Computed values

We ran r²SCAN with HSE06 band edges on Sm replacing Dy in Dy2 O1 S2 in Pnma, No. 62 (Wyckoff position 4c at (0.04, 0.25, 0.21), growth conditions giving the defect its lowest formation energy) and found that its defect formation energy at mid-gap is 0.14 eV. When Mg replacing Al in ordered In0.125Al0.875N in Cm, No. 8 (Wyckoff 2a, (x, y, z) = (0.09, 0, 0.67), μi fixed by the compound's decomposition products) is calculated with r²SCAN with HSE06 band edges (remark: further charges may be stable), the defect formation energy at mid-gap is 0.23 eV. We ran r²SCAN with HSE06 band edges on the K vacancy in Ag1 K1 O1 in I4/mmm, No. 139 (at the chemical potential limit most favorable to the defect) (remark: further charges may be stable) and found that its defect formation energy at mid-gap is 1.44 eV. When Fe replacing Ga in 2H-gallium(III) antimonide (at the chemical potential limit most favorable to the defect) is calculated with r²SCAN+rVV10 with HSE06 band edges, the defect formation energy at mid-gap is 1.11 eV.